Computed values

Task: estimate the GGA-PBEsol result for Ti6CoNi2Pd3 (space group Cmmm) (remark: doubtful: the cell and its end members may not have kept one structure).
Answer: ΔH_mix relative to Ti2CoPd (P4/mmm) and Ti2NiPd (P4/mmm) 2.559 meV/atom